First-principles data

HSE06 ΔSCF on r2SCAN geometries predicts that an In atom (with a share of the trapped electrons; neighbours O at 2.10, 2.18, 2.34 and 2.35 Å; nearest metal In at 3.03 Å; 3.65 Å from the defect) at interstitial H (charge -1; as a hydroxyl; nearest metals Ga at 2.4 Å, In at 2.8 Å, In at 2.8 Å, Ga at 2.9 Å and Zn at 2.9 Å) in amorphous InGaZnO4 of low density (5.53 g/cm³) (remark: not checked against measurements; a learned potential made the glass; it may ionize in a larger cell; metals trap two of the electrons, and in HSE06 such forms are almost never as stable as charge +1; includes a lasting rearrangement of the glass; without the cell's charged background, about 0.2 eV higher per unit of positive charge) has an In 3d chemical shift in binding energy, referenced to the average of all In sites in the defect-free film of -0.48 eV.